N-type conduction in cubic Na2LiAlH6 (Fm-3m, No. 225) was studied in HSE06 + SOC, where its Seebeck coefficient at 900 K (doping 1e+18 per cm³) equals -730 μV/K, its Seebeck coefficient at 900 K (doping 1e+19 per cm³) equals -531 μV/K, its Seebeck coefficient at 900 K (doping 1e+20 per cm³) equals -336 μV/K and its Seebeck coefficient at 900 K (doping 1e+21 per cm³) equals -158 μV/K.
Within r2SCAN+U, monoclinic AgMn3O8 (C2/m, No. 12) (at 300 K) is found to have a median free path (heat carriers) of 19 nm, a median speed (heat carriers) of 2.7 km/s and a median lifetime (heat carriers) of 6.7 ps.
Within r2SCAN meta-GGA, orthorhombic gadolinium molybdate (Pba2, No. 32) (remark: without LO-TO splitting) is found to have a top optical phonon of 992 cm⁻¹.
monoclinic Sr3UZr2N6 (C2/m, No. 12) (at 300 K) was studied in r2SCAN meta-GGA, where its frequency below which heat is carried in 100 nm grains (50%) equals 91 cm-1 and its frequency below which heat is carried in 100 nm grains (90%) equals 179 cm-1.